Y₃HfP₄ [Cmmm, No. 65]
functional: DFT-r2SCAN
C11: 196 GPa
C12: 33.7 GPa
C13: 82.3 GPa
C22: 250 GPa
C23: 32.4 GPa
C33: 196 GPa